{"compound": "TiN", "space_group": "Fm-3m", "system": "fluorine diffusing interstitially, at the highest saddle for diffusion in three dimensions, F next to 4 Ti and 2 N, host N displaced off the lattice sites", "method": "r2SCAN", "F Bader charge [e]": -0.78, "V_Bader(F) [Å^3]": 7.6}
{"compound": "beta-Si3N4", "system": "Tc_{Si} defect, charge -1", "method": "r2SCAN", "net atomic charge from Bader analysis for one N atom 1.9 Å from the center of the defect [e]": -1.97, "avg. Bader charge (2 N sites, 2.0 Å from defect center) [e]": -2.06, "net atomic charge from Bader analysis for one N atom 2.1 Å from the center of the defect [e]": -2.07, "net atomic charge from Bader analysis for one N atom 2.6 Å from the center of the defect [e]": -2.28, "net atomic charge from Bader analysis for one Si atom 2.8 Å from the center of the defect [e]": 3.08, "avg. Bader charge (4 Si sites, 3.0 Å from defect center) [e]": 3.08}
{"compound": "aqueous [Cu(C4H4NO2)(H2O)4]⁺ ion", "system": "square pyramidal, doublet, ligand bound by 1 amide N; ligand, in any protonation state: succinimidate", "method": "B3LYP-D4/C-PCM with no outer waters", "bond length from Cu to the ligand's amide N [Å]": 2.018, "r_min(Cu–O_water) [Å]": 2.003, "maximum Cu–O(water) bond length [Å]": 2.284}
{"compound": "gas-phase dissociative ionization e⁻ + HNsBu2 → NsBu2⁺ (rearranged) + H + 2 e⁻", "system": "parent molecule: di-sec-butylamine", "method": "PBE0-D3(BJ)//ωB97X-D3(BJ)", "reaction threshold energy from thermochemistry at 0 K [eV]": 8.29}
{"compound": "W_Se in free-standing monolayer 2H-WSe2 under 2% biaxial compressive strain", "method": "dielectric-dependent range-separated hybrid r²SCAN", "remark": "the same atoms are lower as another defect; such values missed their lab check", "(+/0) donor level above the valence band [eV]": 1.07, "(+/0) donor level below the conduction band [eV]": 1.60, "defect level ε(+1/0) with respect to the vacuum level [eV]": -4.63, "(0/-) acceptor level above the valence band [eV]": 2.06, "(0/-) acceptor level below the conduction band [eV]": 0.60, "defect level ε(0/-1) with respect to the vacuum level [eV]": -3.64}
{"compound": "ZnInGaO4", "space_group": "R3m", "system": "Al_{Ga} defect, with the pure elements as reservoirs", "method": "rev-vdW-DF2 with HSE06 band edges", "remark": "not checked against measurements", "E_form (EF at midgap) [eV]": -2.93, "defect charge state q (EF at midgap) [e]": 0.00}
{"compound": "wurtzite GaN", "system": "Ce_{Ga} defect", "method": "r²SCAN with HSE06 band edges", "remark": "such peaks were too low in GaN; not checked against measurements", "luminescence peak if a centre of charge 0 captures a hole radiatively [eV]": 1.90}
{"compound": "chlorinated α-Al2O3(0001), with 5.1 terminal Cl and 5.1 bridging OH per nm²", "system": "surface Al atom (bonded to 3 O and Cl; 2.1 Å below the surface's top heavy atom; one of 7 alike)", "method": "r²SCAN ΔSCF on r²SCAN+rVV10 geometries", "remark": "its lab check passed, but had no case like this; its calibration, in a metal, may not carry over", "Al 2p3/2 photoelectron peak position on a vacuum-referenced binding-energy scale calibrated with one experimental line [eV]": 81.21}
{"compound": "O vacancy in amorphous In–Zn–O with a cation ratio In:Zn of 1:1", "system": "Fermi level at the conduction band minimum, against ½O2", "method": "HSE06", "remark": "a learned potential made the glass; not checked against measurements", "spread (σ) between samples of the formation energy at the lowest-energy site, charge state +2 [eV]": 0.24, "spread (σ) between samples of the formation energy at the lowest-energy site, charge state 0 [eV]": 0.20}
{"compound": "4-layer stack of H-MoTe2 in AbA CaC AcA CbC stacking", "system": "sites lettered from the bottom, anions in capitals", "method": "HSE06 on r²SCAN+rVV10 geometries", "remark": "not checked against measurements", "mean on-site electrostatic potential of layer 2 with respect to that of layer 1 (layers labeled from the bottom) [mV]": 58.3, "mean on-site electrostatic potential of layer 3 with respect to that of layer 2 (layers labeled from the bottom) [mV]": 0.0, "mean on-site electrostatic potential of layer 4 with respect to that of layer 3 (layers labeled from the bottom) [mV]": -58.3}
{"compound": "gaseous SiMe2I2", "system": "name: diiododimethylsilane", "method": "ωB97M-V without VV10//ωB97X-D3(BJ)", "molecular dipole moment [D]": 2.24}
{"compound": "gas-phase reaction Cu(dmap)2 → Cu(CH3N(CH3)CH2CHO)(dmap) + CH3", "system": "dmap: 1-dimethylamino-2-propoxide", "method": "a collision-limit estimate on r²SCAN-D4//PBE0-D3(BJ) with Lindemann falloff", "remark": "not checked against measurements; a species has a lower, rearranged form", "log k upper limit (base 10, k in s⁻¹) at 300 °C and 100 Pa N2": -5.8}